DFT results

With HSE06 on r2SCAN geometries, we obtain for an In atom (with a share of the trapped electrons; neighbours O at 2.20, 2.25, 2.41 and 2.44 Å; nearest metal Zn at 2.67 Å; 2.06 Å from the defect) at an O vacancy holding one H (charge -1; as H on metal; the missing O was bonded to 2 In, 1 Ga and 1 Zn; nearest metals In at 2.1 Å, Ga at 2.1 Å, Zn at 2.2 Å, In at 2.3 Å and Zn at 3.3 Å) in non-crystalline InGaZnO₄ (remark: such values missed their lab check, which had only other elements; a learned potential made the glass; it may ionize in a larger cell; metals trap two of the electrons, and in HSE06 such forms are almost never as stable as charge +1) a quadrupole coupling C_Q of ¹¹⁵In of -278 MHz and a field-gradient asymmetry η of 0.56.
Calculations on an In atom (bonded to 6 O; 2.49 Å from the defect) at interstitial H (charge -1; as a hydroxyl; nearest metals In at 2.5 Å, Zn at 2.7 Å, In at 2.7 Å, In at 2.8 Å and In at 3.1 Å) in non-crystalline In–Ga–Zn oxide with [In]:[Ga]:[Zn] = 3:1:1 with HSE06 on r2SCAN geometries (remark: such values missed their lab check, which had only other elements; a learned potential made the glass; it may ionize in a larger cell; metals trap two of the electrons, and in HSE06 such forms are almost never as stable as charge +1; includes a lasting rearrangement of the glass) yield a quadrupole coupling C_Q of ¹¹⁵In of -144 MHz.
Calculations on an In atom (bonded to 5 O at 2.09 to 2.24 Å) in amorphous In-Ga-Zn oxide (In:Ga:Zn = 1:2:1) (defect-free, quenched sample 3) with LAK on r2SCAN geometries (remark: such values missed their lab check, which had only other elements; a learned potential made the glass) yield a quadrupole coupling C_Q of ¹¹⁵In of 215 MHz.
With LAK on r2SCAN geometries, we obtain for an In atom (bonded to 4 O; to 5 O without the defect; 2.52 Å from the defect) at an O vacancy (charge 0; the missing O was bonded to 3 In; nearest metals In at 1.9 Å, In at 2.5 Å, In at 2.5 Å, In at 3.1 Å and In at 3.3 Å) in amorphous In-Zn oxide (In:Zn = 5:1) (remark: such values missed their lab check, which had only other elements; a learned potential made the glass; it may ionize in a larger cell) a quadrupole coupling C_Q of ¹¹⁵In of 608 MHz.
Calculations on an In atom (bonded to 6 O; 3.80 Å from the defect) at an O vacancy holding one H (charge +1; as H on metal; the missing O was bonded to 1 In and 2 Ga; nearest metals Ga at 1.8 Å, In at 2.0 Å, Ga at 2.7 Å, Zn at 3.2 Å and In at 3.3 Å) in non-crystalline In–Ga–Zn oxide with [In]:[Ga]:[Zn] = 2:1:1 with DFT-r2SCAN (remark: such values missed their lab check, which had only other elements; a learned potential made the glass) yield a quadrupole coupling C_Q of ¹¹⁵In of -107 MHz and a field-gradient asymmetry η of 0.07.
With DFT-r2SCAN, we obtain for an In atom (bonded to 5 O; to 6 O without the defect; 2.41 Å from the defect) at an O vacancy (charge +2; the missing O was bonded to 3 In; nearest metals In at 2.1 Å, In at 2.4 Å, In at 2.5 Å, Ga at 3.1 Å and Zn at 3.5 Å) in non-crystalline In–Ga–Zn oxide with [In]:[Ga]:[Zn] = 5:1:3 (remark: such values missed their lab check, which had only other elements; a learned potential made the glass) a quadrupole coupling C_Q of ¹¹⁵In of 225 MHz and a field-gradient asymmetry η of 0.39.
Calculations on an In atom (bonded to 5 O; 3.14 Å from the defect) at an O vacancy holding one H (charge +1; as H on metal; the missing O was bonded to 1 In, 1 Ga and 1 Zn; nearest metals In at 1.8 Å, Zn at 2.5 Å, Ga at 2.6 Å, In at 3.2 Å and Zn at 3.4 Å) in non-crystalline In–Ga–Zn oxide with [In]:[Ga]:[Zn] = 1:1:4 with HSE06 on r2SCAN geometries (remark: such values missed their lab check, which had only other elements; a learned potential made the glass) yield a quadrupole coupling C_Q of ¹¹⁵In of 260 MHz.
With DFT-r2SCAN, we obtain for an In atom (bonded to 5 O at 2.06 to 2.23 Å) in non-crystalline In–Ga–Zn oxide with [In]:[Ga]:[Zn] = 2:1:2 (defect-free, melt-quenched sample 4) (remark: such values missed their lab check, which had only other elements; a learned potential made the glass) a quadrupole coupling C_Q of ¹¹⁵In of 85 MHz and a field-gradient asymmetry η of 0.45.
Calculations on an In atom (bonded to 6 O at 2.04 to 2.40 Å) in amorphous In-Ga mixed oxide with a molar In-to-Ga ratio of 1:1 (defect-free, melt-quenched sample 2) with HSE06 on r2SCAN geometries (remark: such values missed their lab check, which had only other elements; a learned potential made the glass) yield a quadrupole coupling C_Q of ¹¹⁵In of -367 MHz.
Calculations on an In atom (bonded to 6 O; 3.40 Å from the defect) at an O vacancy holding one H (charge -1; as H on metal; the missing O was bonded to 1 In and 2 Ga; nearest metals Zn at 1.7 Å, In at 1.8 Å, In at 2.3 Å, In at 2.4 Å and Ga at 3.5 Å) in non-crystalline In–Ga–Zn oxide with [In]:[Ga]:[Zn] = 4:1:1 with LAK on r2SCAN geometries (remark: such values missed their lab check, which had only other elements; a learned potential made the glass; metals trap two of the electrons, and in HSE06 such forms are almost never as stable as charge +1; the sign means little, as η is near 1) yield a quadrupole coupling C_Q of ¹¹⁵In of 114 MHz.
With HSE06 on r2SCAN geometries, we obtain for an In atom (bonded to 5 O; 3.92 Å from the defect) at an O vacancy holding two H (charge 0; as two H on metals; the missing O was bonded to 3 In; nearest metals In at 1.9 Å, In at 2.2 Å, In at 2.3 Å, Zn at 2.9 Å and Zn at 3.2 Å) in non-crystalline In–Ga–Zn oxide with [In]:[Ga]:[Zn] = 4:2:3 (remark: such values missed their lab check, which had only other elements; a learned potential made the glass) a quadrupole coupling C_Q of ¹¹⁵In of -199 MHz.
With LAK on r2SCAN geometries, we obtain for an In atom (bonded to 6 O at 2.09 to 2.40 Å) in amorphous In-Ga oxide (In:Ga = 3:1) (defect-free, quenched sample 1) (remark: such values missed their lab check, which had only other elements; a learned potential made the glass) a quadrupole coupling C_Q of ¹¹⁵In of 152 MHz.